First-principles data

the reaction Ir(EtCp)(chd)* → Ir(chd)* + (EtCp)* on Ir(211) precovered with 1.6 (EtCp) per nm² (1.82 nm² cell, chd: 1,3-cyclohexadiene) was studied in rev-vdW-DF2 (remark: the barrier may be far too high, as the path may not begin at the reactant's lowest pose), where its transition-state Ir–C bond length for the bond being broken equals 2.58 Å, its magnitude of the TS imaginary frequency with the slab atoms held fixed equals 91 cm-1, its net Bader charge of the adsorbate at the transition state equals -0.36 e and its E_ZPE(TS) − E_ZPE(IS) equals 0.02 eV.